Computed values

[r²SCAN] Pb2Pr2O7 pyrochlore, point defect V(O)[0] (remark: 4f moments left out): change of the net moment by a vacancy = 0.00 μB